{"compound": "gaseous VH(vinyl)3⁺", "system": "triplet, rearranged, cation of: hydridotrivinylvanadium", "method": "ωB97X-D3(BJ)", "shortest V–H distance [Å]": 1.979, "shortest V–C distance [Å]": 1.933}
{"compound": "HI* dissociation to H* + I* on I-precovered (6.5 nm⁻²) Si-terminated TaSi2(10-12)", "system": "surface cell area 1.53 nm²", "method": "RPBE//rev-vdW-DF2", "remark": "the surface itself rearranges; the barrier may be too high, as the path starts above the reactants' lowest state; the layer rearranges into a higher form than its reference, and a lower one may exist; the search may have missed a lower arrangement of the layer", "reverse barrier referenced to the products adsorbed separately [eV]": 0.75}
{"compound": "zinc-blende SiGe", "space_group": "No. 216", "system": "oxygen–phosphorus complex (O_i–P_Ge), an ordered alloy, charge +1, Cs symmetry, local vibrational mode: the 3rd highest of 7, mainly a stretch of Si-P", "method": "RPBE at r²SCAN's lattice", "harmonic mode frequency ω (64-site supercell, Brillouin zone sampled at one point) [cm^-1]": 456}
{"compound": "the reaction cyclo[CCCH2CH2CCH(O)CH2CH2]* + O* → cyclo[CCCH2CH2CH(O)CCH2CH]* + OH* on Ir(100)", "method": "harmonic transition-state theory on rev-vdW-DF2", "remark": "this method missed its lab check on barriers", "200 °C forward rate constant per site at unit coverages, log10(k/s⁻¹)": -3.3, "300 °C forward rate constant per site at unit coverages, log10(k/s⁻¹)": -0.4, "400 °C forward rate constant per site at unit coverages, log10(k/s⁻¹)": 1.6, "log10 of the reverse rate coefficient in s⁻¹ per surface site at 300 °C, for unit coverages of the reacting species": -3.3}
{"compound": "As on Ga's site with added H near the interface of Al2O3 on cation-terminated In0.5Ga0.5As(001)", "system": "0.6 Å deep in In0.5Ga0.5As, from interface 1 at its cation-terminated top (001) face bordering Al2O3", "method": "HISS", "remark": "one site in one model; not checked against measurements", "energy required to remove the H atom to a free neutral atom at fixed defect charge -1 [eV]": 2.60}
{"compound": "the reaction hfac* + CH3OH* → Hhfac* + CH3O* on Rh(100)", "system": "Hhfac: hexafluoroacetylacetone (enol), hfac: hexafluoroacetylacetonate", "method": "r²SCAN+rVV10//rev-vdW-DF2", "remark": "the same calculation in rev-vdW-DF2 missed its lab check; a lower minimum lies just before the saddle; the top lies below the separated reactants or products", "activation barrier with respect to the separately adsorbed reactants [eV]": -0.11}
{"compound": "monoclinic HfO2(-111) hydroxylated to 2.3 bridged and 2.3 terminal OH groups/nm²", "system": "surface Hf atom (bonded to 7 O; 1.8 Å below the adsorbate-free surface's top heavy atom) beside intact adsorbed TaF5, adsorbate coverage of 0.76 per nm²", "method": "r²SCAN+rVV10", "remark": "partly dissociated, with a bond stretched by over 18%; a bond of the surface opens", "length of the shortest hafnium–oxygen bond [Å]": 2.05, "distance from Hf to its farthest bonded O neighbor [Å]": 2.26}
{"compound": "the reaction SiH2I2* → SiH2I* + I* on Si-terminated NiSi2(111) precovered with 7.8 Cl per nm²", "system": "1.15 nm² cell", "method": "RPBE//rev-vdW-DF2", "remark": "the surface itself rearranges; the layer rearranges into a higher form than its reference, and a lower one may exist; the barrier may be too high, as the path starts above the reactants' lowest state", "reverse barrier referenced to the products adsorbed separately [eV]": 0.87}
{"compound": "SrTiO3 in non-crystalline form", "system": "reaction Sr-O + NH3 → Sr-NH2 + H-O of one molecule with one Sr-O bond, at one 2.5 Å bond picked as typical, with the attacked Sr bonded to 8 O, and the leaving O to 1 Ti and 4 Sr at angles of 87°, 95°, 104° and 105° to the bond", "method": "transition-state theory on r²SCAN+rVV10", "remark": "not checked against measurements; a learned potential made the glass; other bonds change too; may be several orders of magnitude too high; the search is unsure in glasses with a metal; includes the molecule's move from another atom, where it may react more easily; the attacked bond doesn't fully break; no tunnelling or back reaction", "log10 of the first-order rate constant in s⁻¹ at 25 °C for a molecule adjacent to the bond": -7.5}
{"compound": "C", "space_group": "Fd-3m", "system": "Ge on C's site next to Mg on C's site, charge +1, spin 1/2, about Cs symmetry, nucleus: Mg with 9 C at 1.83 to 2.12 Å and 1 Ge at 2.25 Å, part of the defect, 1.86 Å from the atom with the most spin", "method": "hybrid DFT (HSE06)", "remark": "the isotropic part lacks core polarization", "isotropic part of the ²⁵Mg hyperfine tensor [MHz]": 0.56, "anisotropic ²⁵Mg hyperfine coupling constant b (A∥ = a + 2b) [MHz]": -2.74}
{"compound": "reaction of H2SO4 with Al(OH)2(H2O)–OAl(OH)2(H2O) (model compound for Al2O3) that cleaves the Al–O linkage in aqueous solution", "system": "microsolvated by 3 additional H2O, c(preassociated etchant) = 1 mol/L, entering ligand first adds to the metal center", "method": "r²SCAN-D4/SMD//B3LYP-D4", "remark": "this method missed its lab check; includes the metal's uptake of water; the metal may hold too few waters; forms with a further bridge, which can be much lower, were left out", "Gibbs free energy of association of the separated reactants into the reactant complex at 25 °C [kJ/mol]": -88.6, "Gibbs free energy of the first transition state (Al-O bond formation and H transfer) relative to the separated reactants at 25 °C [kJ/mol]": -61.8, "Gibbs free energy change from the separated reactants to the product complex at 25 °C [kJ/mol]": -92.5}
{"compound": "clean (0001) facet of α-Al2O3", "system": "top Al atom (originally bonded to 3 O) carrying 3 OCH3 (the surface has 3 H on its O atoms), 1.37 nm² surface cell", "method": "r²SCAN+rVV10", "Al atom outward displacement [Å]": 1.09}
{"compound": "initially bare Si(100), with buckled dimers (p(2×2)), after adding 10.2 Cl per nm²", "system": "one impact of a neutral 5 eV H atom, incident along the normal, aimed at a point 0.1 Å from the highest Si atom, on a line that passes 1.85 Å from Cl 1.0 Å above the top and 0.10 Å from Si at the top, slab at 0 K", "method": "r²SCAN molecular dynamics", "remark": "not checked against measurements; one trajectory, not a mean", "substrate broken-bond count (final state)": 0.00}
{"compound": "CH2N* dissociation to HCN* + H* over Si-precovered, Si-terminated Mo3Si(110) (17.7 adatoms/nm²)", "system": "surface cell area 1.35 nm²", "method": "RPBE//rev-vdW-DF2", "remark": "the surface itself rearranges; the layer rearranges into a lower form than its reference; the search may have missed a lower arrangement of the layer", "reverse barrier referenced to the products adsorbed separately [eV]": 0.83}
{"compound": "Ti(CH3CH(CH3)O)4(g) + 2SiH3Cl(g) = TiSi2(s) + 4CH3C(CH3)O(g) + 4H2(g) + 2HCl(g)", "method": "optB88-vdW//rev-vdW-DF2", "remark": "this method missed its lab check, putting depositions too far uphill", "electronic energy of reaction [eV]": 7.33, "Δ_rG at 200 °C, p_i = 1 bar for every gas [eV]": 1.81, "Δ_rG at 300 °C, p_i = 1 bar for every gas [eV]": 0.83, "Δ_rG at 400 °C, p_i = 1 bar for every gas [eV]": -0.15}
{"compound": "the aqueous cleavage of the Hf-O bond of Hf(OH)3-OTi(OH)3 (a cluster model of doped or mixed HfO2) by HCl", "system": "3 further explicit waters, etchant at 1 mol/L, its parts already together, a path on which the metal first binds the new group", "method": "ωB97M-V/C-PCM//B3LYP-D4", "remark": "this method missed its lab check; includes the metal's uptake of water; the metal may hold too few waters; forms with a further bridge, which can be much lower, were left out", "Gibbs free energy change from the separated reactants to the product complex at 25 °C [kJ/mol]": -106.2}
{"compound": "MoC", "space_group": "No. 187", "system": "bismuth diffusing by the vacancy mechanism, Mo-substitutional, in a pair with V_Mo, rich limits at Δμ_i = 0 or zero vacancy formation energy, whichever is reached first, without other compounds", "method": "PBEsol on r²SCAN geometries", "remark": "the same calculation in r2SCAN missed its lab check; diffusion in real samples may be far faster", "diffusion activation energy at the equilibrium vacancy concentration under Mo-rich conditions [eV]": 8.66, "diffusion activation energy at the equilibrium vacancy concentration under C-rich conditions [eV]": 8.21}
{"compound": "beta-Si3N4 (0001) (clean surface)", "system": "Ga atom (bonded to 2 C, and to N of the surface) of intact adsorbed GaEt3, adsorbate coverage of 0.67 per nm²", "method": "HSE06 ΔSCF on r²SCAN+rVV10 geometries", "remark": "not checked against measurements; the surface is metastable, as it has a lower form; partly dissociated, with a bond stretched by over 18%; at best metastable, as a reacted form is lower", "Ga 2p3/2 CLS relative to gas-phase GaEt3 reference (Ga bonded to 3 C) [eV]": 0.57}
{"compound": "HfSe2 monolayer on a polar CuBiP2Se6 monolayer", "system": "√3×√3/1×1 supercell, twist angle 30°, polar layer strained to match, its polarization pointing toward HfSe2, which is on its Cu side", "method": "r²SCAN+rVV10", "remark": "not checked against measurements", "valence band maximum relative to the vacuum above (at 0.50 of the way from Γ to M in the supercell's folded zone) [eV]": -5.724, "layer 1 contribution to the VBM (layers counted from the bottom) [%]": 98, "layer 2 contribution to the VBM (layers counted from the bottom) [%]": 2, "CBM vs. the upper vacuum level, at the folded-zone M point of the supercell [eV]": -4.979, "contribution of layer 1 from the bottom to the conduction band minimum [%]": 1, "contribution of layer 2 from the bottom to the conduction band minimum [%]": 99}
{"compound": "bare GaN(10-10)", "system": "O atom (in O4Ru; bonded to Ru, and to Ga of the surface) of reacted RuO4 (split into O3Ru (on Ga and N) and O (on Ga)), coverage 1.01 per nm²", "method": "r²SCAN+rVV10", "remark": "other products may be lower", "O-Ru bond distance [Å]": 1.80, "O(adsorbate)-Ga(surface) bond distance [Å]": 1.98, "height z (z = 0 at the top heavy atom of the adsorbate-free surface) [Å]": 1.6}
{"compound": "interstitial H near the SiO2/GaN(1-100) interface", "system": "3.3 Å into the amorphous SiO2 from interface 1, bonded to 1 O at charge +1, bonded to 1 Si at charge -1, Fermi level at the VBM of GaN, against H2 molecules", "method": "DFT (r2SCAN)", "remark": "one site in one model; not checked against measurements", "formation energy, charge state 0 [eV]": 2.33, "formation energy, charge state -1 [eV]": 3.32}
{"compound": "amorphous In-Ga-Zn oxide (In:Ga:Zn = 4:1:1)", "system": "In atom (bonded to 6 O; 3.72 Å from the defect) at interstitial H (charge -1; as H on metal; nearest metals Ga at 1.6 Å, In at 2.8 Å, In at 3.1 Å, In at 3.3 Å and Ga at 3.3 Å)", "method": "DFT (r2SCAN)", "remark": "such values missed their lab check, which had only other elements; a learned potential made the glass; usually not the lowest form at this charge", "indium-115 quadrupolar coupling C_Q [MHz]": -216, "asymmetry parameter of the nuclear quadrupole interaction": 0.67}
{"compound": "a-InGaZnO4 at a low density of 4.75 g/cm³", "system": "O atom (neighbours Ga at 1.86 Å (which has 4 O), In at 2.11 Å (5 O), In at 2.14 Å (4 O)), melt-quench model no. 7, without defects, 1 eV smearing, energy calibration from the experimental ZnO peak position", "method": "LAK with a full core hole on r²SCAN geometries", "remark": "such values missed their lab check; a learned potential made the glass", "O K-edge XANES onset energy at σ = 0.25 Mb [eV]": 531.82, "centroid energy of the O K-edge absorption spectrum between 528 and 548 eV [eV]": 538.07, "location of the 1st of 2 maxima in the O K-edge absorption cross-section [eV]": 533.8, "O K-edge photoabsorption peak location (no. 2 of 2) [eV]": 537.1}
{"compound": "MgZnO2", "space_group": "No. 26", "system": "copper in an interstitial position (Cu_i), alloy with ordered site occupancies", "method": "DFT (r2SCAN)", "remark": "the spin is unsure; a lower state may be missing", "unpaired-electron count n_unp at a net charge of +2": 1, "unpaired-electron count n_unp at a net charge of +1": 0.0, "on-site magnetic moment of Cu in the +2 charge state, integrated over the PAW sphere [μ_B]": 0.59}
{"compound": "MoCl5 + Al(C2H5)3 → Mo(C2H5)Cl4 + Al(C2H5)2Cl (gas-phase ligand exchange)", "method": "PW6B95-D3(BJ)//ωB97X-D3(BJ)", "remark": "not checked against measurements", "enthalpy of reaction at 298 K [kJ/mol]": -116.2}
{"compound": "4H-SiC (P63mc) doped with 7.6×10²⁰ cm⁻³ Bi (1.56% of the C sublattice)", "system": "neutral dopant in a periodic supercell, hexagonal site with 4 Si neighbors, undoped r2SCAN lattice parameters, 3m site symmetry, without SOC", "method": "DFT (r2SCAN)", "remark": "not checked against measurements; another form is close in energy, and other methods may prefer it; the valence band edge is ill-defined", "calculated average in-gap impurity band energy relative to the VBM [eV]": 0.29, "calculated lower edge of the in-gap impurity band relative to the VBM [eV]": 0.01, "calculated maximum energy of the in-gap impurity band (IB), referenced to E_v [eV]": 0.53, "occupied fraction of the impurity-derived gap states [%]": 100, "Bi-projected weight of the in-gap impurity band [%]": 26, "percentage of the dopant-induced band in the gap residing on the atoms next to bismuth [%]": 13}
{"compound": "amorphous InGaZnO_x (In/Ga/Zn molar ratio 2/3/1)", "system": "Ga atom (bonded to 5 O; 3.55 Å from the defect) at an O vacancy (charge 0; the missing O was bonded to 2 In, 1 Ga and 1 Zn; nearest metals In at 1.9 Å, Ga at 2.2 Å, Zn at 2.4 Å, In at 2.8 Å and Ga at 3.5 Å)", "method": "HSE06 on r²SCAN geometries", "remark": "such values missed their lab check; a learned potential made the glass", "⁷¹Ga quadrupolar coupling constant C_Q [MHz]": -24.6}
{"compound": "polar orthorhombic (Pca21) HfO2 with Lu on 6.25% of the cation sites and compensating vacancies on 1.56% of the O sites", "system": "(111) film at -2% biaxial strain, one quasi-random Hf30Lu2O63 cell, single domain, axis 1 the long one and 3 along the polarization as counted from fluorite", "method": "r²SCAN+rVV10", "remark": "not checked against measurements", "C44 [GPa]": 94, "C55 [GPa]": 97, "C66 [GPa]": 136}
{"compound": "the aqueous cleavage of the Ti-O bond of Ti(OH)3-OSi(OH)3 (a cluster model of a silicate of Ti) by acid hydrolysis with H3O⁺", "system": "3 further explicit waters, etchant at 1 mol/L, hydrolysis", "method": "ωB97M-V/C-PCM//B3LYP-D4", "remark": "this method missed its lab check; the metal has fewer neighbors than in many solids, so may react far more easily than its film; the metal may hold too few waters; ωB97M-V's barriers on metals are below measured ones; forms with a further bridge, which can be much lower, were left out", "Gibbs free energy barrier at 25 °C (largest rise from the reactants or any preceding minimum) [kJ/mol]": 44.5, "log10 of the Eyring rate constant per bond (s⁻¹) at 25 °C and 1 M etchant": 5.0}
{"compound": "the reaction AlH2(Me-amd)* → AlH2* + Me-amd* on Al/Cu-terminated θ-CuAl2(101)", "system": "Me-amd: N,N'-dimethylacetamidinate", "method": "rev-vdW-DF2", "d(Al–N) at the transition state for the bond being cleaved [Å]": 2.68, "imaginary frequency of the transition state (magnitude, rigid slab) [cm^-1]": 97, "Bader charge on the adsorbate in the transition state (net) [e]": -0.63, "zero-point energy correction to the forward activation energy [eV]": -0.06}
{"compound": "Sb-substituted Ge dangling-bond site (two Ge and one O back-bonds) near the Al2O3/Ge(001) interface", "system": "top interface Al2O3/Ge(001), no. 1, 0.8 Å on the Ge side", "method": "hybrid DFT (HSE06)", "remark": "one site in one model", "net spin moment, q = -1 [μ_B]": 1, "minimum bond length at the Sb atom (Sb–Ge bond), charge state -1 [Å]": 2.609, "IAO charge of the Sb atom, charge state -1 [e]": 0.27, "largest atomic Hirshfeld spin population, on Sb, charge state -1 [μ_B]": 0.56}
{"compound": "TiO2 in non-crystalline form", "system": "reaction Ti-O + H2S → Ti-SH + H-O of one molecule with one Ti-O bond, site-averaged over 2 representative bonds", "method": "r²SCAN on r²SCAN+rVV10 geometries", "remark": "barely checked against measurements; a learned potential made the glass; probably about 0.2 eV too low, to judge by coupled cluster on molecules; the search is unsure in glasses with a metal; many such bonds gave no path; the molecule may have easier ways to react; at some sites the attacked bond doesn't fully break; at some sites it includes a lasting rearrangement of the glass", "energy of the activated complex relative to the free gas and the bare glass [eV]": 3.94}